DFT results

rev-vdW-DF2//r²SCAN+rVV10 run on amorphous SiO2 with 4.1 OH per 100 Å² of surface, MoO2Cl2 adsorbed on a full inhibitor layer of 1,3-dimethylimidazol-2-ylidene (bound by IMe + H* → C5H9N2*; 0.7 per nm²), A = 1.45 nm² per cell (remark: not checked against measurements; includes a rearrangement of the surface; one patch of a glass that a learned potential made; the slab has a lower form) finished: molecular ΔE_ads (negative for binding) = -1.26 eV